Crystal  System  Functional  ¹³C isotropic hyperfine parameter a_iso [MHz]  Axial component b of the carbon-13 hyperfine tensor (A∥ = a + 2b) [MHz]  Site spin magnetisation (Voronoi-cell integration) [electrons]
4H-SiC  interstitial Fe, 4H polytype, charge -1, spin 1/2, about C1 symmetry, nucleus: C with 4 Si at 1.80 to 2.03 Å and 1 Fe at 1.98 Å, 1.98 Å from the atom with the most spin  PBEsol on HSE06 geometries  -1.46  6.06  0.070